Calculated properties

A chromium dopant on a germanium site (Cr$_{Ge}$) in quartz-type germanium dioxide was studied in HSE (remark: this method missed its lab check), where its most positive stable charge equals 2 e and its lowest value of q among the stable charge states equals -1 e.

Within r2SCAN with HSE06 band edges, a lithium interstitial (Li$_{i}$) in CuAu-ordered AlGaAs$_{2}$ (chemically ordered alloy) (remark: a lower state may be missing) is found to have a most positive stable charge of 1 e and a lowest value of q among the stable charge states of 0.00 e.

Within r2SCAN with HSE06 band edges, a zirconium dopant on a tantalum site (Zr$_{Ta}$) in ferroelectric lithium tantalate (R3c) (remark: a further charge may be stable; this method missed its lab check) is found to have a most positive stable charge of 3 e and a lowest value of q among the stable charge states of -1 e.

Within HSE, a hydrogen interstitial (H$_{i}$) in monoclinic hafnium oxide (remark: a lower state may be missing) is found to have a most positive stable charge of 1 e and a lowest value of q among the stable charge states of -1 e.

A fluorine interstitial (F$_{i}$) in cubic strontium titanate was studied in HSE (remark: a lower state may be missing; this method missed its lab check), where its most positive stable charge equals 1 e and its lowest value of q among the stable charge states equals -1 e.

A silicon dopant on a phosphorus site (Si$_{P}$) in indium phosphide (InP) was studied in DD-RSH-CAM (remark: this method missed its lab check), where its most positive stable charge equals 1 e and its lowest value of q among the stable charge states equals -1 e.

Within r2SCAN with HSE06 band edges, a sulfur dopant on an oxygen site (S$_{O}$) in cubic dysprosium oxide (Dy$_{2}$O$_{3}$) (Ia$\bar{3}$) (remark: a further charge may be stable) is found to have a most positive stable charge of 6 e and a lowest value of q among the stable charge states of -1 e.

A hafnium dopant on an aluminum site (Hf$_{Al}$) in aluminum antimonide (AlSb) was studied in DD-RSH-CAM (remark: this method missed its lab check), where its most positive stable charge equals 1 e and its lowest value of q among the stable charge states equals -1 e.